DFT results

RPBE gives Mg in place of Cu at a Σ5 symmetric tilt grain boundary in FCC Cu (boundary plane (210), tilt axis [001]) (one Mg atom per 0.14 nm² of boundary, pulled along its normal at 0 K with the lateral lattice held, 30-site bicrystal 3.6 Å across at its narrowest with boundaries 12 Å apart, strain counted from the clean bicrystal's length, tension positive) a normal stress (at 18% strain) of 10.8 GPa, a normal stress (at 18.75% strain) of 10.8 GPa and a normal stress (at 19.5% strain) of 10.7 GPa.
r²SCAN predicts that the substitutionally Ga-doped Σ9 (221)[1-10] symmetric tilt boundary in fcc Al (one Ga atom per 0.48 nm² of boundary, pulled along its normal at 0 K with the lateral lattice held, 80-site bicrystal 5.6 Å across at its narrowest with boundaries 14 Å apart, strain counted from the clean bicrystal's length, tension positive) (remark: a rearranged structure's, as it has already given way in part) has a normal stress (at 15% strain) of 8.2 GPa, a normal stress (at 18% strain) of 9.1 GPa and a normal stress (at 19.5% strain) of 9.1 GPa.